Simulation summary

Calculations on Tl2PdSr (space group Cmcm) (r2SCAN cell and atomic positions, with b > c > a) with LAK yield a Sharvin conductance per unit area through the (001) plane of 0.448 ×10¹⁵ S/m², a Sharvin conductance per unit area through the (100) plane of 0.541 ×10¹⁵ S/m², a Sharvin conductance per unit area through the (010) plane of 0.405 ×10¹⁵ S/m², a Sharvin conductance per unit area through the (110) plane of 0.527 ×10¹⁵ S/m², a Sharvin conductance per unit area through the (101) plane of 0.516 ×10¹⁵ S/m² and a Sharvin conductance per unit area through the (011) plane of 0.459 ×10¹⁵ S/m².
Calculations on an In atom (bonded to 4 O; to 5 O without the defect; 2.55 Å from the defect) at an O vacancy holding one H (charge +1; as H on metal; the missing O was bonded to 3 In and 1 Ga; nearest metals Ga at 1.9 Å, In at 2.3 Å, In at 2.4 Å, In at 2.5 Å and In at 3.0 Å) in a-InGaZnO4 (low density, 5.53 g/cc) with LAK on r2SCAN geometries (remark: such values missed their lab check, which had only other elements; a learned potential made the glass) yield a C_Q(¹¹⁵In) of -255 MHz.
Calculations on the reaction SiH2Br2* → SiH2Br* + Br* on Si-terminated tetragonal MoSi2(112) with r2SCAN+rVV10//rev-vdW-DF2 (remark: the same calculation in rev-vdW-DF2 missed its lab check) yield a barrier height from the adsorbed reactant to the transition state of 0.31 eV and an energy of the activated complex relative to the reactant in the gas phase of -0.18 eV.
Calculations on B2H6 adsorbed on α-cristobalite SiO2(101) with 2.4 OSiMe3 and 2.4 OH per nm² (coverage 0.61 per nm², intact) with RPBE-D3//r2SCAN+rVV10 (remark: not checked against measurements; one of several forms of this termination) yield a binding energy to the surface (negative if bound) of -0.29 eV.
With harmonic transition-state theory on r2SCAN+rVV10//rev-vdW-DF2, we obtain for *CHCHCHCHCCH → *CHCCHCHCCH + *H over Mo(111) (remark: the same calculation in rev-vdW-DF2 missed its lab check on barriers) a log10 of the rate constant of the forward reaction in s⁻¹ at 200 °C of 12.8, a log10 of the rate constant of the forward reaction in s⁻¹ at 300 °C of 12.8, a log10 of the rate constant of the forward reaction in s⁻¹ at 400 °C of 12.8 and a base-10 logarithm of the per-site reverse rate constant in s⁻¹ at 300 °C and unit coverages of 1.5.
Calculations on a pair of neutral Na and Ba atoms in vacuum (lowest state found, E_int/Vnn, with Vnn the nuclear repulsion energy) with scalar-relativistic r2SCAN (remark: not checked against measurements) yield a V(r)/[Z₁Z₂e²/(4πε₀r)] at a separation of 0.2 Å of 0.241, a V(r)/[Z₁Z₂e²/(4πε₀r)] at a separation of 0.25 Å of 0.186, a V(r)/[Z₁Z₂e²/(4πε₀r)] at a separation of 0.3 Å of 0.148, a V(r)/[Z₁Z₂e²/(4πε₀r)] at a separation of 0.35 Å of 0.120, a V(r)/[Z₁Z₂e²/(4πε₀r)] at a separation of 0.4 Å of 0.0967 and a V(r)/[Z₁Z₂e²/(4πε₀r)] at a separation of 0.45 Å of 0.0786.
Calculations on an isolated pair of neutral N and Mo atoms (lowest electronic state found, head-on collision, by centre-of-mass energy) with scalar-relativistic LDA (remark: not checked against measurements) yield a classical turning point at 1 eV of 1.234 Å, a classical turning point at 3 eV of 1.203 Å, a classical turning point at 10 eV of 1.124 Å, a classical turning point at 30 eV of 0.996 Å, a classical turning point at 100 eV of 0.812 Å and a classical turning point at 300 eV of 0.625 Å.
With DFT-r2SCAN, we obtain for an adsorbed Rh atom on Al-terminated RhAl(210) (CsCl type) (bulk-terminated, minimum-surface-energy termination) (remark: this method missed its lab check on pure metals' adatoms; uses lower magnetic states in which it wasn't relaxed) a migration barrier along [001] of 1.56 eV and a diffusion activation energy Q = E_f + Em along [001], stoichiometric crystal at 300 °C of 2.19 eV.
Calculations on tricarbonyl(1,3-cyclohexadiene)ruthenium adsorbed on a full inhibitor layer of acetylacetone (enol) (bound by Hacac + NH2* → C5H7O2* + NH3; 3.4 per nm²), less one molecule per cell, on a-Si3N4 slab terminated by NH2 (4.3 nm⁻²) and NH (4.3 nm⁻²) (supercell area of 1.16 nm²) with transition-state theory on r2SCAN+rVV10 (remark: not checked against measurements; one patch of a glass that a learned potential made; the slab has a lower form; with estimated vibrations) yield an activation energy of non-dissociative desorption at 250 °C (Arrhenius) of 0.67 eV, a log10 of the pre-exponential for desorption of the adsorbed molecule without reaction, in s⁻¹, at 250 °C of 18.1, a log10 of the molecular desorption rate constant in s⁻¹ at 150 °C of 10.0, a log10 of the molecular desorption rate constant in s⁻¹ at 250 °C of 11.6 and a log10 of the molecular desorption rate constant in s⁻¹ at 350 °C of 12.6.
With LAK on r2SCAN geometries, we obtain for an In atom (bonded to 6 O; 3.56 Å from the defect) at interstitial H (charge -1; as H on metal; nearest metals In at 1.8 Å, Zn at 1.8 Å, In at 3.0 Å, Zn at 3.1 Å and Zn at 3.2 Å) in amorphous In-Ga-Zn-O (In:Ga:Zn = 2:1:2) (remark: such values missed their lab check, which had only other elements; a learned potential made the glass; usually not the lowest form at this charge) a C_Q(¹¹⁵In) of -87 MHz.
With transition-state theory on r2SCAN+rVV10, we obtain for the reaction Mo(NMe2)4 → C8H23MoN4* + H* (by C-H scission; Mo(NMe2)4 = tetrakis(dimethylamido)molybdenum) at a full inhibitor layer of acetylacetone (enol) (bound by Hacac → C5H7O2* + ½ H2; 2.7 per nm²) on bare W(110) (1.48 nm² cell, gas at 10 Pa) (remark: not checked against measurements; with estimated vibrations) an Arrhenius activation energy at 250 °C, relative to the adsorbed state of 1.62 eV, a log₁₀ of the Arrhenius prefactor for the surface reaction starting from the adsorbed state, in s⁻¹, at 250 °C of 8.6, a log10 of the first-order rate constant for reaction of the adsorbed species, in s⁻¹, at 250 °C of -7.0 and a log10 of the probability of reaction per gas-surface collision at 250 °C of -19.6.
Calculations on the 180° domain boundary on (10-10) in wurtzite SiC (zigzag-type domain wall, IDB* configuration, strained biaxially by -4% transverse to the polar axis) with r2SCAN+rVV10 yield an average bond length of Si in the domain interior of 1.840 Å, a Si mean bond length (domain wall) of 1.827 Å and a d_mean(Si) at the domain-wall-motion transition state of 1.817 Å.